Calculated properties

According to r2SCAN, a Ga atom (neighbours O at 1.85, 1.92, 1.94 and 2.00 Å; H at 1.70 Å; nearest metal Ga at 2.90 Å; 1.7 Å from the defect) at interstitial H (charge -1; as H on metal; nearest metals Ga at 1.7 Å, Zn at 1.8 Å, Ga at 2.7 Å, Ga at 3.1 Å and In at 3.2 Å) in amorphous In-Ga-Zn oxide (In:Ga:Zn = 2:3:1) (remark: such values missed their lab check; a learned potential made the glass; usually not the lowest form at this charge) has a ⁷¹Ga quadrupolar coupling constant C_Q of 10.5 MHz and an EFG asymmetry parameter η of 0.60. At the r2SCAN level, a Ga atom (bonded to 4 O; 3.61 Å from the defect) at an O vacancy (charge +2; the missing O was bonded to 1 In and 2 Ga; nearest metals Ga at 2.1 Å, In at 2.1 Å, Ga at 2.6 Å, Ga at 3.0 Å and In at 3.5 Å) in a-InGaZnO (In:Ga:Zn = 1:4:1) (remark: such values missed their lab check; a learned potential made the glass) shows a ⁷¹Ga quadrupolar coupling constant C_Q of 17.1 MHz and an EFG asymmetry parameter η of 0.86. At the r2SCAN level, a Ga atom (bonded to 4 O; to 5 O without the defect; 2.26 Å from the defect) at an O vacancy (charge +2; the missing O was bonded to 3 Ga; nearest metals Ga at 2.2 Å, Ga at 2.3 Å, Ga at 2.3 Å, Ga at 3.4 Å and In at 3.4 Å) in a-InGaO (In:Ga = 1:5) (remark: such values missed their lab check; a learned potential made the glass) shows a ⁷¹Ga quadrupolar coupling constant C_Q of 17.3 MHz and an EFG asymmetry parameter η of 0.36. According to r2SCAN, a Ga atom (bonded to 5 O; 3.67 Å from the defect) at an O vacancy (charge +2; the missing O was bonded to 3 Ga; nearest metals Ga at 1.9 Å, Ga at 2.2 Å, Ga at 2.9 Å, Ga at 3.0 Å and Ga at 3.2 Å) in amorphous Ga2O3 (remark: such values missed their lab check; a learned potential made the glass; includes a lasting rearrangement of the glass) has a ⁷¹Ga quadrupolar coupling constant C_Q of -10.7 MHz and an EFG asymmetry parameter η of 0.56. At the r²SCAN with semicore states level, a Ga atom (bonded to 5 O at 1.82 to 2.25 Å) in amorphous Ga-Zn oxide (Ga:Zn = 5:1) (defect-free, quenched sample 8) (remark: such values missed their lab check; a learned potential made the glass) shows a ⁷¹Ga quadrupolar coupling constant C_Q of -26.9 MHz. According to LAK on r²SCAN geometries, a Ga atom (bonded to 5 O; 3.76 Å from the defect) at interstitial H (charge -1; as a hydroxyl; nearest metals Ga at 2.4 Å, Ga at 2.5 Å, Ga at 2.5 Å, In at 2.9 Å and Ga at 3.2 Å) in a-InGaO (In:Ga = 1:2) (remark: such values missed their lab check; a learned potential made the glass; metals trap two of the electrons, and in HSE06 such forms are almost never as stable as charge +1) has a ⁷¹Ga quadrupolar coupling constant C_Q of -11.9 MHz. At the r²SCAN with semicore states level, a Ga atom (bonded to 4 O at 1.85 to 1.93 Å) in a-GaZnO (Ga:Zn = 2:1) (quenched sample no. 4, free of defects) (remark: such values missed their lab check; a learned potential made the glass) shows a ⁷¹Ga quadrupolar coupling constant C_Q of 14.7 MHz. According to r2SCAN, a Ga atom (bonded to 3 O and 2 H; to 4 O without the defect; 1.87 Å from the defect) at an O vacancy holding two H (charge 0; as two H on metals; the missing O was bonded to 2 Ga and 1 Zn; nearest metals Ga at 1.8 Å, Ga at 1.9 Å, Zn at 2.4 Å, Zn at 2.6 Å and Ga at 3.4 Å) in a-GaZnO (Ga:Zn = 1:1) (remark: such values missed their lab check; a learned potential made the glass; includes a lasting rearrangement of the glass) has a ⁷¹Ga quadrupolar coupling constant C_Q of 34.6 MHz and an EFG asymmetry parameter η of 0.60.